Calculated properties

Bi2AsN [P4/mmm, no. 123] by DFT (r2SCAN) → energy of formation 0.7 eV/atom